Simulation summary

compound; case; functional; remark; Δγ_GB (specific resistance change from the clean GB) [fΩ m²]; ASR (area-specific resistance) [fΩ m²]; average electron reflection coefficient [%]; Landauer conductance per unit area [×10¹⁵ S/m²]
N at the (10-12)[1-210] symmetric tilt grain boundary in hcp Ru; interstitial, 2.92 solute atoms per nm²; r²SCAN + Landauer transport; "this method missed its lab check on pure metals' clean boundaries; may not be converged"; -0.018; 0.526; 47.8; 0.9078
interstitial B at the Σ9 (221)[1-10] symmetric tilt grain boundary in CsCl-type RuAl; 1.25 solute atoms per nm²; r²SCAN + Landauer transport; "this method missed its lab check on pure metals' clean boundaries; may not be converged"; 0.148; 0.998; 57.9; 0.5802
Si at the Σ11 [1-10] symmetric tilt grain boundary with (113) boundary plane in fcc Cu; occupying Cu lattice sites, 3.14 solutes per nm²; PBEsol + Landauer transport; "the same calculation in r2SCAN missed its lab check on pure metals' clean boundaries; may not be converged"; 0.129; 0.194; 18.1; 0.9311
H at the Σ = 5 (310)[001] symmetric tilt grain boundary in bcc Mo; interstitially segregated, 6.37 solute atoms per square nanometre; PBEsol + Landauer transport; the same calculation in r2SCAN missed its lab check on pure metals' clean boundaries; 0.153; 0.789; 50.0; 0.6330
Si substituting for Co at the Σ9 (221)[1-10] symmetric tilt grain boundary in fluorite CoSi2; 2.36 solute atoms per nm²; LAK + Landauer transport; "the same calculation in r2SCAN missed its lab check on pure metals' clean boundaries; may not be converged"; 0.31; 2.36; 65.6; 0.2777
C54 TiSi2 (011) twin boundary with B substituting for Si; 0.88 at./nm² of solute, a < b < c; r²SCAN + Landauer transport; "this method missed its lab check on pure metals' clean boundaries; may not be converged"; -0.014; 0.813; 33.2; 0.4084
Mn substituting for Al at the Σ3 (112)[1-10] symmetric tilt grain boundary in CsCl-type NiAl; 2.49 at/nm² of solute; PBEsol + Landauer transport; "the same calculation in r2SCAN missed its lab check on pure metals' clean boundaries; the functionals differ widely on the added resistance; what a magnetic solute adds depends strongly on the functional; may not be converged"; 0.134; 0.414; 30.3; 0.7320
Cl at the Σ11 [1-10] symmetric tilt grain boundary with (113) boundary plane in fcc Rh; occupying Rh lattice sites, 1.19 solutes per nm²; LAK + Landauer transport; "the same calculation in r2SCAN missed its lab check on pure metals' clean boundaries; may not be converged"; 0.052; 0.238; 36.1; 1.519